{"compound": "elementary step SiCl2* + * → SiCl* + Cl* on Rh(211)", "method": "harmonic transition-state theory on RPBE//rev-vdW-DF2", "decadic logarithm of the forward rate coefficient in s⁻¹ at 200 °C": 12.2, "decadic logarithm of the forward rate coefficient in s⁻¹ at 300 °C": 12.2, "decadic logarithm of the forward rate coefficient in s⁻¹ at 400 °C": 12.3, "base-10 logarithm of the per-site reverse rate constant in s⁻¹ at 300 °C and unit coverages": 1.0, "log₁₀ of the surface reaction probability per collision from the gas phase at 300 °C": 0.0}
{"compound": "the reaction Ni(CH3NC(CH3)NCH2)(Me-amd)* → Ni(Me-amd)* + CH3NC(CH3)NCH2* on Ni-terminated δ-Ni2Si(100) (axes b < a < c)", "system": "Me-amd: N,N'-dimethylacetamidinate", "method": "harmonic transition-state theory on r²SCAN+rVV10//rev-vdW-DF2", "remark": "the same calculation in rev-vdW-DF2 missed its lab check on barriers", "decadic logarithm of the forward rate coefficient in s⁻¹ at 200 °C": 8.7, "decadic logarithm of the forward rate coefficient in s⁻¹ at 300 °C": 9.5, "decadic logarithm of the forward rate coefficient in s⁻¹ at 400 °C": 10.1, "base-10 logarithm of the per-site reverse rate constant in s⁻¹ at 300 °C and unit coverages": 6.6}
{"compound": "the reaction SiCl2I2* → SiCl2I* + I* on Ni/Si-terminated NiSi(111)", "method": "harmonic transition-state theory on RPBE//rev-vdW-DF2", "remark": "the reactant is unbound in this method, so this means little", "decadic logarithm of the forward rate coefficient in s⁻¹ at 200 °C": 10.5, "decadic logarithm of the forward rate coefficient in s⁻¹ at 300 °C": 10.9, "decadic logarithm of the forward rate coefficient in s⁻¹ at 400 °C": 11.2}
{"compound": "elementary step CH3NHCHC* + * → CH2NHCHC* + H* on Ni(111)", "method": "harmonic transition-state theory on optB88-vdW//rev-vdW-DF2", "remark": "the same calculation in rev-vdW-DF2 missed its lab check on barriers", "decadic logarithm of the forward rate coefficient in s⁻¹ at 200 °C": 6.2, "decadic logarithm of the forward rate coefficient in s⁻¹ at 300 °C": 7.4, "decadic logarithm of the forward rate coefficient in s⁻¹ at 400 °C": 8.4, "base-10 logarithm of the per-site reverse rate constant in s⁻¹ at 300 °C and unit coverages": 7.7}